DFT results

- bare θ-TaN(0001), ending in Ta, surface Ta atom (bonded to 3 N, and to 2 O and C of the adsorbate; 0.1 Å above the adsorbate-free surface's top heavy atom) beside reacted HCOOH (split into CH2O (on Ta) and O (on Ta)), surface coverage 1.12 nm⁻²: RPBE ΔSCF on r2SCAN+rVV10 geometries (remark: its lab check passed, but had no case like this; the surface is metastable, as it has a lower form; its calibration, in a metal, may not carry over; other products may be lower) core-level Ta 4f7/2 binding energy (from the Fermi level, calibrated to one measured line) 23.22 eV
- clean Ta(110), surface Ta atom (bonded to 10 Ta, and to N of the adsorbate; 0.1 Å above the adsorbate-free surface's top heavy atom) beside intact adsorbed pyridine, surface coverage 0.81 nm⁻²: PBEsol ΔSCF on r2SCAN+rVV10 geometries (remark: its lab check passed, but had no case like this) core-level Ta 4f7/2 binding energy (from the Fermi level, calibrated to one measured line) 22.26 eV, core-level Ta 4f7/2 binding-energy shift (relative to the substrate's own line) 0.69 eV
- bare, unpassivated (001) surface of the monoclinic polymorph of HfO2, Ta atom (in Cl4Ta; bonded to 4 Cl, and to 2 O of the surface) of reacted TaCl5 (split into Cl4Ta (on Hf and O) and Cl (on Hf)), surface coverage 0.95 nm⁻²: PBEsol ΔSCF on r2SCAN+rVV10 geometries (remark: its lab check passed, but had no case like this; the surface is metastable, as it has a lower form; its calibration, in a metal, may not carry over; other products may be lower; less sure for a transition metal in a compound) core-level Ta 4f7/2 binding energy (from the vacuum level of the adsorbate-free surface, calibrated to one measured line) 31.70 eV
- OH-terminated amorphous Ta2O5 (4.7 OH nm⁻²), surface Ta atom (bonded to 5 O, and to Cl of the adsorbate; 1.9 Å below the adsorbate-free surface's top heavy atom) beside intact adsorbed HfCl4, surface coverage 0.79 nm⁻²: r2SCAN ΔSCF on r2SCAN+rVV10 geometries (remark: its lab check passed, but had no case like this; one small patch, and a learned potential made the glass; the surface is metastable, as it has a lower form; its calibration, in a metal, may not carry over; less sure for a transition metal in a compound) core-level Ta 4f7/2 binding energy (from the vacuum level of the adsorbate-free surface, calibrated to one measured line) 31.05 eV